{"compound": "rhombohedral Pb8Zn(BO3)6", "space_group": "R-3", "method": "r²SCAN", "size of the B NMR quadrupolar coupling CQ [MHz]": 2.58, "highest zero-field quadrupole resonance frequency of the B nuclei [MHz]": 1.29}
{"compound": "monoclinic calcium titanate", "space_group": "P21/c", "method": "r²SCAN", "size of the Ti NMR quadrupolar coupling CQ [MHz]": 40.6, "highest zero-field quadrupole resonance frequency of the Ti nuclei [MHz]": 8.67}
{"compound": "orthorhombic BaMo2F8", "space_group": "Immm", "method": "r2SCAN+U", "size of the Mo NMR quadrupolar coupling CQ [MHz]": 2.18, "highest zero-field quadrupole resonance frequency of the Mo nuclei [MHz]": 0.653}
{"compound": "tetragonal Zr2NiCu3Si4", "space_group": "P-4m2", "method": "r²SCAN", "size of the Ni NMR quadrupolar coupling CQ [MHz]": 1.20, "highest zero-field quadrupole resonance frequency of the Ni nuclei [MHz]": 0.602}
{"compound": "ZnGa2Cl6", "space_group": "C2/c", "method": "r2SCAN+rVV10", "size of the Ga NMR quadrupolar coupling CQ [MHz]": 52.1, "highest zero-field quadrupole resonance frequency of the Ga nuclei [MHz]": 27.3}
{"compound": "Y4PdZn", "space_group": "F-43m", "method": "r²SCAN", "size of the Zn NMR quadrupolar coupling CQ [MHz]": 6.73, "highest zero-field quadrupole resonance frequency of the Zn nuclei [MHz]": 2.02}
{"compound": "tetragonal TaPd14Cu", "space_group": "P4/mmm", "method": "r²SCAN", "size of the Cu NMR quadrupolar coupling CQ [MHz]": 5.85, "highest zero-field quadrupole resonance frequency of the Cu nuclei [MHz]": 2.92}
{"compound": "monoclinic NiPdSn", "space_group": "P21/m", "method": "r²SCAN", "size of the Pd NMR quadrupolar coupling CQ [MHz]": 108, "highest zero-field quadrupole resonance frequency of the Pd nuclei [MHz]": 31.6, "principal EFG component Vzz at the Sn site [×10²¹ V/m²]": -6.54, "EFG asymmetry parameter η at the Sn site": 0.40}
{"compound": "cubic Gd3ZnO", "space_group": "Pm-3m", "method": "r²SCAN", "size of the Zn NMR quadrupolar coupling CQ [MHz]": 1.29, "highest zero-field quadrupole resonance frequency of the Zn nuclei [MHz]": 0.387, "principal EFG component Vzz at the O site [×10²¹ V/m²]": 0.18, "EFG asymmetry parameter η at the O site": 0.00, "size of the O NMR quadrupolar coupling CQ [MHz]": 0.112, "highest zero-field quadrupole resonance frequency of the O nuclei [MHz]": 0.034}
{"compound": "monoclinic C4H12N2NiO6S2", "space_group": "P21/c", "method": "r2SCAN+rVV10", "size of the Ni NMR quadrupolar coupling CQ [MHz]": 41.0, "highest zero-field quadrupole resonance frequency of the Ni nuclei [MHz]": 20.5, "principal EFG component Vzz at the S site [×10²¹ V/m²]": -3.25, "EFG asymmetry parameter η at the S site": 0.67, "size of the S NMR quadrupolar coupling CQ [MHz]": 5.45, "highest zero-field quadrupole resonance frequency of the S nuclei [MHz]": 2.92}
{"compound": "monoclinic Ba2TiOF6", "space_group": "Cc", "method": "r²SCAN", "size of the O NMR quadrupolar coupling CQ [MHz]": 0.780, "highest zero-field quadrupole resonance frequency of the O nuclei [MHz]": 0.233}
{"compound": "tetragonal NaBa2LaF8", "space_group": "I-4m2", "method": "r²SCAN", "size of the La NMR quadrupolar coupling CQ [MHz]": 5.74, "highest zero-field quadrupole resonance frequency of the La nuclei [MHz]": 1.23, "principal EFG component Vzz at the F site [×10²¹ V/m²]": 1.30, "EFG asymmetry parameter η at the F site": 0.18}